Q: What does GGA-PBEsol give for substoichiometric polar Pca2_1 Hf0.5Zr0.5O2 with uncompensated oxygen vacancies occupying 1.56% of the O sublattice ((111) film at -2% biaxial strain, one quasi-random Hf16Zr16O63 cell, uniform polarization reversal through the tetragonal structure) (remark: the same calculation in r2SCAN+rVV10 missed its lab check; real films switch at far lower fields)?
A: The intrinsic coercive field from the path's steepest slope (forward) is 11.1 MV/cm and the intrinsic coercive field from the path's steepest slope (backward) is 12.2 MV/cm.

Task: estimate the r²SCAN result for an O atom (bonded to 3 In; 3.54 Å from the defect) at interstitial H (charge -1; as H on metal; nearest metals Ga at 1.6 Å, Ga at 2.9 Å, In at 3.0 Å, Zn at 3.5 Å and Ga at 3.5 Å) in amorphous In-Ga-Zn oxide (In:Ga:Zn = 3:2:1) (remark: such values missed their lab check; a learned potential made the glass; usually not the lowest form at this charge).
Answer: quadrupole coupling C_Q of ¹⁷O 5.46 MHz and field-gradient asymmetry η 0.13

Task: estimate the r2SCAN+rVV10//rev-vdW-DF2 result for Ir(C2H4)2(acac) adsorbed on Ir(211) precovered with 7.7 CO per nm² (1.82 nm² cell, acac: acetylacetonate) (remark: the same calculation in rev-vdW-DF2 missed its lab check on clean surfaces; it may split as it lands).
Answer: change in adsorption energy from the clean surface (positive if weaker) 2.40 eV

Task: estimate the GGA-PBEsol result for V_Al–N_i in intermetallic Zr4Al3 in P6/mmm, #191 (remark: not checked against measurements).
Answer: formation energy relative to that of N's most stable site (extreme Zr-rich limit, where a native defect costs no energy) 0.60 eV, formation energy relative to that of N's most stable site (extreme Al-rich limit, where a native defect costs no energy) 2.19 eV and formation energy relative to that of N's most stable site (chemical potentials midway between their two extremes) 1.40 eV

Task: estimate the r2SCAN on r2SCAN+rVV10 geometries result for intact adsorbed O3 on (111)-oriented TiN with one NH on every N site of the next growth layer (coverage 1.08 per nm²) (remark: an idealized termination; at best metastable, as a reacted form is lower; a bond of the surface opens).
Answer: work function with the adsorbate 4.16 eV

Q: What does r²SCAN give for a Ga atom (bonded to 4 O; 3.39 Å from the defect) at an O vacancy holding one H (charge +1; as H on metal; the missing O was bonded to 1 In and 2 Ga; nearest metals Ga at 1.8 Å, In at 2.3 Å, Ga at 3.0 Å, Ga at 3.6 Å and Ga at 3.7 Å) in indium gallium oxide (amorphous, 1 In per 5 Ga) (remark: not checked against measurements; a learned potential made the glass; includes a lasting rearrangement of the glass; without the cell's charged background, about 0.2 eV higher per unit of positive charge; with the core hole its sign may differ)?
A: The initial-state Ga 1s binding-energy shift (relative to its element's mean in the defect-free film) is 0.12 eV and the initial-state Ga 1s binding-energy shift (relative to the same atom without the defect) is -0.02 eV.

Task: estimate the DD-PBE0 on HSE06 geometries result for Y on Zr's site next to a vacancy of O in HfZrO4 in Pc (polar orthorhombic phase, Hf and Zr in alternate (001) planes, charge +2, spin 1/2, on the O site with 1 Hf and 2 Zr at a mean 2.11 Å, about C1 symmetry).
Answer: net spin on all the Hf atoms -0.02 electrons, net spin on all the O atoms 1.03 electrons, net spin on all the Y atoms 0.00 electrons and net spin on all the Zr atoms -0.01 electrons

Q: What does GGA-PBEsol give for random substitution of rhodium by rhenium in Rh (rhodium) in Fm-3m, #225 (2.9 per 100 lattice sites)?
A: The density of states at the Fermi level is 1.2 states/(eV atom).